[HISS] Pd2P2O7 (space group C2/c), Au substituting for Pd (site 2 of 2), 1 in 8: calculated maximum gap around the Fermi energy = 3.441 eV, calculated energy separation between the highest filled and lowest empty states = 3.441 eV, M_tot per cell = 1 μ_B, largest local magnetic moment (spin contribution) = 0.650 μ_B
[TM] Zr3Ti3GaSb2 (space group P-62m): reflectance at 589 nm = 46.16 %, refractive index at 589 nm = 2.797, extinction coefficient κ (λ = 589 nm) = 2.523, refractive index at 193 nm = 2.092, extinction coefficient κ (λ = 193 nm) = 2.513